Calculated properties

When the CH₃CH₂I adsorbate on Rh(111) with an existing adlayer of 1.9 C5H4Me per nm² (in-plane cell area 1.57 nm²) is calculated with rev-vdW-DF2, the q_Bader(ads) is 0.13 e, the change in work function due to adsorption is -0.23 eV and the highest harmonic vibrational frequency of the adsorbate is 3034 cm-1. We ran rev-vdW-DF2 on the CH₃CHI adsorbate on Ru(0001) with an existing adlayer of 1.9 C5H4Me per nm² (in-plane cell area 1.59 nm²) (remark: an adsorbed state may be short-lived) and found that its q_Bader(ads) is -0.15 e, its change in work function due to adsorption is 0.07 eV and its highest harmonic vibrational frequency of the adsorbate is 2997 cm-1.